formula	space group	case	theory	remark	mean magnitude of the group velocity on the Fermi surface [10⁵ m/s]
rhombohedral CuInTe$_{2}$	#160	-	GGA-PBEsol	-	4.130
CaZn2In	Fm-3m	-	WC	doubtful	10.32
tetragonal Al$_{3}$Zr	#123	-	rSCAN	doubtful	4.559
cubic Nb$_{3}$Rh	#225	-	TPSS	doubtful	3.362
trigonal In$_{2}$Te	#164	-	HSEsol+SOC	doubtful	7.471
orthorhombic Ba$_{3}$Y	#25	-	LDA	doubtful	2.162
tetragonal CaMgYZn	#99	-	LAK	-	3.608
LaCuAs2	R-3m	-	GGA-PBEsol	doubtful	5.100
tetragonal SrSn$_{2}$Bi	#123	-	vdW-DF3-opt1	doubtful	6.209
CrB-type SrSi	#63	-	LDA	doubtful	3.712
tetragonal AuInGa$_{2}$	#123	-	rSCAN	doubtful	9.937
rhombohedral LaIr	#166	-	HSE	doubtful	2.967
cubic Ti$_{3}$In	#221	-	LDA (VWN)	doubtful	1.931
tetragonal PtRh	#123	-	OFR2	doubtful	3.920
tetragonal LaTi$_{2}$Zn	#123	in the unit cell of LaSc$_{2}$Zn	r2SCAN+D3(BJ)-ATM	-	1.861
tetragonal Ba$_{2}$AgCu	#123	-	r2SCAN+D3(BJ)	doubtful	4.112
tetragonal CdCuZn$_{2}$	#123	in the unit cell of AgCuZn$_{2}$	LDA	doubtful	14.11
rhombohedral ordered LaTe$_{0.5}$S$_{0.5}$	#160	-	WC	-	2.872
cubic CuAgZnIn	#216	-	GGA-PBEsol	doubtful	14.97
Y2PdAg	P4/mmm	+1% biaxial strain in the (110) plane	GGA-PBEsol	doubtful	4.665
monoclinic InSb	#11	-	HSE	-	10.41
InZn2Sn	Fm-3m	-	GGA-PBEsol	doubtful	10.10
orthorhombic W$_{2}$RuAl	#65	-	HISS	doubtful	4.761
tetragonal MoNi$_{2}$Al	#123	-	LDA	doubtful	3.515